Computed values

HSE06 on r2SCAN geometries run on a-InGaZnO4 (low density, 5.53 g/cc), In atom (neighbours O at 2.13, 2.14, 2.18, 2.23, 2.24 and 2.26 Å; nearest metal Ga at 3.04 Å; 4.94 Å from the defect) at an O vacancy (charge +1; the missing O was bonded to 2 In and 1 Ga; nearest metals Ga at 1.8 Å, In at 2.4 Å, In at 3.0 Å, Zn at 3.1 Å and In at 3.4 Å) (remark: a learned potential made the glass; it may ionize in a larger cell; this form is never the stable one in HSE06) finished: atomic s spin population ρs in the PAW sphere = 0.005 electrons, p contribution to the atom's net spin in its projector augmented-wave (PAW) sphere = 0.003 electrons, d contribution to the atomic spin moment inside the PAW sphere = 0.001 electrons
LAK on r2SCAN geometries run on amorphous Ga-Zn mixed oxide with a molar Ga-to-Zn ratio of 1:1, O atom (neighbours Ga at 1.87 Å (which has 3 O), Ga at 1.93 Å (5 O), Zn at 2.10 Å (4 O), Zn at 2.21 Å (5 O); 2.3 Å from the defect) at an O vacancy (charge +1; the missing O was bonded to 1 Ga and 2 Zn; nearest metals Ga at 1.8 Å, Zn at 2.1 Å, Zn at 2.2 Å, Ga at 2.9 Å and Ga at 3.3 Å) (remark: a learned potential made the glass; this form is never the stable one in HSE06) finished: atomic s spin population ρs in the PAW sphere = 0.009 electrons, p contribution to the atom's net spin in its projector augmented-wave (PAW) sphere = 0.094 electrons
r2SCAN run on amorphous Ga-Zn oxide (Ga:Zn = 1:2), O atom (neighbours Ga at 1.83 Å (which has 4 O), Zn at 1.87 Å (3 O), Zn at 1.97 Å (4 O); 2.94 Å from the defect) at an O vacancy (charge +1; the missing O was bonded to 1 Ga and 2 Zn; nearest metals Zn at 1.6 Å, Ga at 1.8 Å, Zn at 2.4 Å, Ga at 3.2 Å and Zn at 3.4 Å) (remark: a learned potential made the glass; this form is never the stable one in HSE06) finished: atomic s spin population ρs in the PAW sphere = 0.003 electrons, p contribution to the atom's net spin in its projector augmented-wave (PAW) sphere = 0.078 electrons
HSE06 on r2SCAN geometries run on amorphous Ga2O3, Ga atom (neighbours O at 1.84, 1.85, 1.89 and 1.99 Å; nearest metal Ga at 2.69 Å; 2.05 Å from the defect) at an O vacancy holding one H (charge 0; as H on metal; the missing O was bonded to 3 Ga; nearest metals Ga at 1.8 Å, Ga at 2.0 Å, Ga at 2.1 Å, Ga at 3.2 Å and Ga at 3.4 Å) (remark: a learned potential made the glass; this form is never the stable one in HSE06) finished: atomic s spin population ρs in the PAW sphere = 0.025 electrons, p contribution to the atom's net spin in its projector augmented-wave (PAW) sphere = 0.032 electrons, d contribution to the atomic spin moment inside the PAW sphere = 0.019 electrons
HSE06 on r2SCAN geometries run on amorphous In-Ga-Zn oxide (In:Ga:Zn = 1:2:1), Ga atom (neighbours O at 1.85, 1.86, 1.89 and 1.90 Å; nearest metal Zn at 2.79 Å; 2.99 Å from the defect) at interstitial H (charge 0; as H on metal; nearest metals Zn at 1.8 Å, Ga at 2.5 Å, Ga at 2.9 Å, Ga at 3.0 Å and Ga at 3.1 Å) (remark: a learned potential made the glass; this form is never the stable one in HSE06) finished: atomic s spin population ρs in the PAW sphere = -0.001 electrons, p contribution to the atom's net spin in its projector augmented-wave (PAW) sphere = -0.001 electrons, d contribution to the atomic spin moment inside the PAW sphere = 0.000 electrons
LAK on r2SCAN geometries run on amorphous In-Ga-Zn oxide (In:Ga:Zn = 5:1:6), In atom (neighbours O at 2.05, 2.13, 2.18, 2.20 and 2.27 Å; H at 2.09 Å; nearest metal Zn at 3.02 Å; 2.09 Å from the defect) at interstitial H (charge 0; as H on metal; nearest metals Zn at 1.8 Å, Zn at 1.9 Å, In at 2.1 Å, Zn at 2.1 Å and In at 3.2 Å) (remark: a learned potential made the glass; the structure isn't a minimum in HSE06; this form is never the stable one in HSE06) finished: atomic s spin population ρs in the PAW sphere = -0.003 electrons, p contribution to the atom's net spin in its projector augmented-wave (PAW) sphere = -0.002 electrons, d contribution to the atomic spin moment inside the PAW sphere = 0.010 electrons
HSE06 on r2SCAN geometries run on amorphous In-Ga-Zn-O (In:Ga:Zn = 1:4:1), O atom (neighbours Ga at 1.80 Å (which has 3 O), Ga at 1.86 Å (4 O), In at 2.60 Å (6 O); 2.96 Å from the defect) at an O vacancy (charge +1; the missing O was bonded to 1 In and 2 Ga; nearest metals Ga at 1.8 Å, Ga at 1.9 Å, In at 2.2 Å, Ga at 3.0 Å and Ga at 3.2 Å) (remark: a learned potential made the glass; this form is never the stable one in HSE06) finished: atomic s spin population ρs in the PAW sphere = 0.003 electrons, p contribution to the atom's net spin in its projector augmented-wave (PAW) sphere = 0.065 electrons
LAK on r2SCAN geometries run on amorphous In-Ga-Zn-O (In:Ga:Zn = 2:1:3), In atom (neighbours O at 2.03, 2.16, 2.18 and 2.27 Å; nearest metal Zn at 2.80 Å; 1.98 Å from the defect) with the most spin in its sphere at an O vacancy (charge +1; the missing O was bonded to 1 In and 2 Zn; nearest metals Zn at 1.5 Å, In at 2.0 Å, Zn at 2.6 Å, Zn at 3.3 Å and Zn at 3.4 Å) (remark: a learned potential made the glass; it may ionize in a larger cell; this form is never the stable one in HSE06) finished: atomic s spin population ρs in the PAW sphere = 0.070 electrons, p contribution to the atom's net spin in its projector augmented-wave (PAW) sphere = 0.055 electrons, d contribution to the atomic spin moment inside the PAW sphere = 0.014 electrons
r2SCAN run on amorphous In-Ga-Zn-O (In:Ga:Zn = 1:3:6), Zn atom (neighbours O at 1.92, 1.97 and 1.98 Å; nearest metal Zn at 2.99 Å; 1.75 Å from the defect) at an O vacancy (charge +1; the missing O was bonded to 1 Ga and 2 Zn; nearest metals Zn at 1.8 Å, Ga at 1.8 Å, Ga at 2.8 Å, Zn at 2.9 Å and Zn at 3.4 Å) (remark: a learned potential made the glass; it may ionize in a larger cell; this form is never the stable one in HSE06) finished: atomic s spin population ρs in the PAW sphere = 0.054 electrons, p contribution to the atom's net spin in its projector augmented-wave (PAW) sphere = 0.045 electrons, d contribution to the atomic spin moment inside the PAW sphere = 0.001 electrons